{"compound": "β-Ga2O3", "space_group": "C2/m, #12", "system": "Pt_Ga, charge 0, spin 1/2, on the Ga site with 6 O at a mean 2.00 Å, about C1 symmetry, nucleus: Pt with 6 O at 2.01 to 2.29 Å, part of the defect and with the most spin", "method": "DD-PBE0 on HSE06 geometries", "remark": "transition-metal guests' couplings missed their lab check; the orbital term is left out, and may be large", "axial component (A∥ − A_iso)/2 of the ¹⁹⁵Pt hyperfine tensor [MHz]": 249}
{"compound": "MgO", "system": "Pt_Mg, charge +1, spin 1/2, about D4h symmetry, nucleus: Pt with 6 O at 2.06 to 2.26 Å, part of the defect and with the most spin", "method": "HSE06", "remark": "transition-metal guests' couplings missed their lab check; the orbital term is left out, and may be large", "axial component (A∥ − A_iso)/2 of the ¹⁹⁵Pt hyperfine tensor [MHz]": 241}